{"compound": "TlHS", "space_group": "I4/m, tetragonal", "method": "hybrid DFT (HSE06)", "magnetization M [μB/atom]": 0.0}
{"compound": "Na2TaSbO6", "space_group": "P21/c, monoclinic", "method": "DFT (r2SCAN)", "magnetization M [μB/atom]": 0.0}
{"compound": "Li7Pd2", "space_group": "P-3m1, trigonal", "method": "DFT (r2SCAN)", "magnetization M [μB/atom]": 0.0}
{"compound": "Y2CF2", "space_group": "P-3m1", "method": "DFT (r2SCAN)", "magnetization M [μB/atom]": 0.0}
{"compound": "NaNbO3", "space_group": "R3c", "method": "r2SCAN+rVV10", "magnetization M [μB/atom]": 0.0}
{"compound": "Ba4Sb4I3", "space_group": "I4/mmm, tetragonal", "method": "optB86b-vdW", "magnetization M [μB/atom]": 0.0}
{"compound": "Ba3CaOCl6", "space_group": "P63mc", "method": "r2SCAN+rVV10", "magnetization M [μB/atom]": 0.0}
{"compound": "CsBiCl2F2", "space_group": "Cmcm, orthorhombic", "method": "r2SCAN+rVV10", "magnetization M [μB/atom]": 0.0}
{"compound": "HfSiTe4", "space_group": "Cmc21, orthorhombic", "method": "HSE06+D3", "magnetization M [μB/atom]": 0.0}
{"compound": "CaSiH", "space_group": "R-3m, rhombohedral", "method": "r2SCAN+rVV10", "magnetization M [μB/atom]": 0.0}
{"compound": "RbBr2F", "space_group": "P4/mmm, tetragonal", "method": "DFT (r2SCAN)", "magnetization M [μB/atom]": 0.0}
{"compound": "NaTl2ScI6", "space_group": "Fm-3m, cubic", "method": "DFT (r2SCAN)", "magnetization M [μB/atom]": 0.0}